DFT results

We ran MACE-MPA-0 (machine-learned potential) on B₄P₃N (Pm3̄m) and found that its formation energy is 0.9 eV/atom. When intermetallic Nb₃Co₈Al (C2/m) is calculated with GGA-PBEsol, the volume is 12 Å³/atom. When an ultrathin sheet of BiSbS₃ (P2₁/m) (thickness 1 layer) is calculated with PBE+D3(BJ), the electron affinity is 5.1 eV. When the CuPt-ordered In₂PAs (112̄0) surface (film thickness 4.2 Å) is calculated with rSCAN, the electron affinity is 3.6 eV.